First-principles data

diamond-cubic germanium, substitutional P adjacent to substitutional N (PGe–NGe), experimental lattice constants, q = 0, C_3v point group by HSE06 hybrid DFT -> N–Ge separation averaged over 3 neighbours of the defect's nitrogen atom (64-site supercell, single-k-point sampling) 1.934 Å, P–Ge separation averaged over 3 neighbours of the defect's phosphorus atom (64-site supercell, single-k-point sampling) 2.360 Å
clean GaN(11-20), reaction Mg (adatom) + Ga (top layer) → Mg (top layer) + Ga (adatom) (an adatom's exchange into the top layer), 1.14 nm² cell by HSE06-D3(BJ)//r2SCAN+rVV10 (remark: not checked against measurements) -> Δ_rE -0.74 eV
hydroxylated α-cristobalite SiO₂(101) (single silanols, 4.9 OH/nm²), band of the rock of SiH2 bonded to I and O (mixed with the twist of SiH2 bonded to I and O; skeletal bend at SiH2 bonded to I and O; one mode per cell) at the reacting site after the step O-H* + SiH2I2 → O-SiH2I* + HI, 1.6 nm² surface cell by r2SCAN+rVV10 (remark: not checked against measurements; the product may have lower forms) -> out-of-plane IR intensity per cell 2.6 km/mol
dissociation of TeH(CF₃) into Te(CF₃) and H in the gas phase by ωB97M-V//ωB97X-D3(BJ) (remark: not checked against measurements) -> bond dissociation energy at 0 K 2.71 eV
hexagonal tantalum nitride (TaN) [P6̄m2], WC-type, [21̄1̄0] tension under a constant hydrostatic pressure of 4 GPa, other stress components relaxed, stress and strain relative to the hydrostatic state by r2SCAN meta-GGA -> lateral strain normal to both the tensile axis and [0001] at 15% elongation -4.1 %, lateral strain normal to both the tensile axis and [0001] at 17.5% elongation -4.8 %, lateral strain normal to both the tensile axis and [0001] at 20% elongation -5.6 %, lateral strain normal to both the tensile axis and [0001] at 22.5% elongation -6.6 %, lateral strain normal to both the tensile axis and [0001] at 25% elongation -7.8 %, lateral strain normal to both the tensile axis and [0001] at 27.5% elongation -9.4 %
GaN(0001) with three NH₂ and one NH₃ per four outermost Ga atoms, one on each, surface N atom (bonded to 4 Ga; 2.6 Å below the surface's top heavy atom; one of 12 alike) by r2SCAN+rVV10 (remark: the slab has an unscreened polarization field) -> shortest N–Ga bond 1.92 Å, length of the longest nitrogen–gallium bond 1.95 Å
gas-phase dissociation SnMe2(OMe) → SnMe(OMe) + CH3 by r2SCAN-D4//ωB97X-D3(BJ) (remark: not checked against measurements) -> bond dissociation energy at 0 K 1.19 eV
3C-SiC (F-43m) with Te on 6.25% of the Si sites (3.0×10²¹ cm⁻³), periodic array of neutral dopants, at the undoped r2SCAN lattice, no spin-orbit coupling by HSE06 on r2SCAN geometries (remark: not checked against measurements; the Fermi level is uncertain) -> ε_F − ε_c 1.423 eV
aqueous cleavage of the Ga-O bond of Ga(OH)2(H2O)-OZn(OH)(H2O)2 (a cluster model of an oxide of In, Ga, Zn or Sn, such as IGZO or ITO) by F⁻, with 3 extra explicit water molecules and 1 M etchant, route where the new group first attaches to the metal by LC-ωPBE-D3(BJ)/SMD//B3LYP-D4 (remark: this method missed its lab check; the metal has fewer neighbors than in many solids, so may react far more easily than its film; the metal may hold too few waters; ωB97M-V's barriers on metals are below measured ones; forms with a further bridge, which can be much lower, were left out) -> Gibbs energy of activation at 25 °C taken as the largest increase from the reactants or any preceding minimum 34.4 kJ mol⁻¹, log10 of the Eyring rate constant per bond (s⁻¹) at 25 °C and 1 M etchant 6.8
amorphous Si3N4 with 4.3 NH2 and 4.3 NH per nm², bis(ethylcyclopentadienyl)ruthenium adsorbed on a full inhibitor layer of acetic acid (bound by AcOH + NH2* → C2H3O2* + NH3; 4.3 per nm²), 1.16 nm² cell by transition-state theory on optB88-vdW//r2SCAN+rVV10 (remark: not checked against measurements; one patch of a glass that a learned potential made; the slab has a lower form; with estimated vibrations) -> Arrhenius E_a for molecular desorption at 250 °C 0.93 eV, decadic logarithm of the molecular desorption rate constant in s⁻¹ at 150 °C 7.1, decadic logarithm of the molecular desorption rate constant in s⁻¹ at 250 °C 9.3, decadic logarithm of the molecular desorption rate constant in s⁻¹ at 350 °C 10.7
F overlayer of adatoms on Si-terminated Mo₃Si(110), supercell area of 1.35 nm² by rev-vdW-DF2 -> electron work function at a surface coverage of 0.7 nm⁻² 4.95 eV, average Bader charge per adsorbate at a coverage of 0.7 nm⁻² -0.88 e, electron work function at a surface coverage of 3.0 nm⁻² 5.68 eV, average Bader charge per adsorbate at a coverage of 3.0 nm⁻² -0.87 e, electron work function at a surface coverage of 5.9 nm⁻² 6.62 eV, average Bader charge per adsorbate at a coverage of 5.9 nm⁻² -0.85 e
Ba,Nb-codoped polar orthorhombic HfO₂ (Pca2₁) with 3.12% Ba and 6.25% Nb on the cation sites, fully relaxed Hf₂₉Nb₂BaO₆₄ supercell, one special quasi-random structure by r2SCAN meta-GGA -> mean static relative permittivity at constant strain 24.2, low-frequency dielectric constant along [100], the long axis, at constant strain 21.2, ε_22(0), electronic plus ionic, at fixed strain 27.0, static relative permittivity ε_r along the polar c-axis at constant strain 24.3
the gas-phase dissociation ZrCl3(OEt) → ZrCl3 + OEt by PBE0-D3(BJ)//ωB97X-D3(BJ) (remark: not checked against measurements; a structure keeps a stray imaginary mode) -> bond dissociation energy at 0 K 4.83 eV
decomposition of surface-bound Ni(CH₂CHCH) to Ni* and CH₂CHCH* on Si-terminated NiSi₂ (111) by rev-vdW-DF2 (remark: this method puts whole depositions too far uphill) -> ΔE of reaction with adsorbates at infinite separation -0.36 eV
GaF₃(011̄2) slab at its fivefold-coordinated site, reaction Ga(Me2amd)2* + F* → Ga vacancy + GaF(Me2amd)2(g) (Me2amd = N,N'-dimethylacetamidinate) at a top Ga atom (originally bonded to 5 F), 2.01 nm² supercell by rev-vdW-DF2//r2SCAN+rVV10 (remark: not checked against measurements; a state may be metastable) -> energy cost of releasing the etch product from the surface into the gas phase 4.01 eV
4H-silicon carbide, Ca substituting for Si (CaSi), 4H polytype, quasicubic silicon site, -2 charge state by HSE06 hybrid DFT (remark: from a small supercell, whose images affect the defect strongly) -> on-site force constant of Ca along the softest direction 15.2 eV/Å², Ca self-force constant in the principal direction of intermediate stiffness 17.7 eV/Å², on-site force constant of Ca along the stiffest direction 17.7 eV/Å²